Simulation summary

Formula; Symmetry; System; Theory; Remark; Result
Al2Ga3N4P; Imm2; -; DFT (PBEsol); -; "isotropic shear modulus μ (Hill approximation) 86.59 GPa; E_VRH 219.4 GPa; highest zone-center phonon frequency of the computed cell 703.9 cm-1; alloy formation enthalpy from the Imm2 parent compounds Al5N4P and Ga5N4P 10.14 meV atom⁻¹; polycrystalline Poisson's ratio ν (Hill average) 0.267; H_V (empirical estimate) 13.07 GPa"
K5AuO2S; P4/mmm; -; SevenNet-l3i5 (machine-learned potential); without LO-TO splitting; highest-frequency Γ mode without LO–TO splitting 553 cm-1
Ta4W2Ru3; P-3m1; -; DFT (PBEsol); -; bulk modulus B_0 269 GPa
zinc-blende cadmium sulphide; -; +2.25% [001]/[110] shear strain; DFT (r2SCAN); -; "energy relative to the unstrained structure 1.037 meV atom⁻¹; shear stress σ_s 0.581 GPa"
CsRbIn2Br6; Cm; -; DFT (PBEsol); -; formation enthalpy -1.33 eV/atom
BaSr3Sn2S8; C2; -; DFT (PBEsol); -; formation enthalpy -1.46 eV/atom
HfTiMoNi; F-43m; -; r2SCAN+rVV10; -; "N(E) within ~0.2 eV of E_F 0.472 states/eV per atom; average Fermi velocity 3.519 10⁵ m/s"
orthorhombic osmium diboride; -; -; rev-vdW-DF2; -; N(E) within ~0.2 eV of E_F 0.204 states/eV per atom